Q: What does r²SCAN+rVV10 give for MgBeSn2As4 (space group I-4)?
A: The bulk modulus is 62 GPa.

Q: What does r2SCAN give for CaCdPb (space group P-62m)?
A: The bulk modulus is 43 GPa.

Task: estimate the r²SCAN+U result for CsBa2Cr2F11 (space group I4/mmm).
Answer: bulk modulus 43 GPa

Q: What does r2SCAN give for Lu5Ga3O (space group I4/mcm)?
A: The bulk modulus is 78 GPa.

Q: What does r2SCAN give for EuV2Al20 (space group Fd-3m)?
A: The bulk modulus is 98 GPa.

Q: What does r2SCAN give for La3AuGeS7 (space group P63)?
A: The bulk modulus is 66 GPa.

Task: estimate the r2SCAN result for SrLu2O4 (space group Fd-3m).
Answer: bulk modulus 125 GPa

Task: estimate the r2SCAN result for LaCo2B2 (space group I4/mmm).
Answer: bulk modulus 144 GPa

Q: What does r²SCAN+rVV10 give for C13H20O2 (space group Cc)?
A: The bulk modulus is 11 GPa.

Task: estimate the r²SCAN+rVV10 result for La6AsP3S2 (space group C2/m).
Answer: bulk modulus 80 GPa

Q: What does r2SCAN give for CaZn4 (space group I4/mmm)?
A: The bulk modulus is 62 GPa.

Task: estimate the r2SCAN result for Fe3Co2 (space group I4/mmm).
Answer: bulk modulus 196 GPa

Q: What does r2SCAN give for Ca3Ni2Pt7 (space group R-3m)?
A: The bulk modulus is 153 GPa.

Task: estimate the r2SCAN result for CaMgIr (space group Pnma).
Answer: bulk modulus 74 GPa

Q: What does r2SCAN give for Zr8Pd3Zn (space group P4/mmm)?
A: The bulk modulus is 122 GPa.

Q: What does r2SCAN give for Cu2MgSiSe4 (space group I-42m)?
A: The bulk modulus is 66 GPa.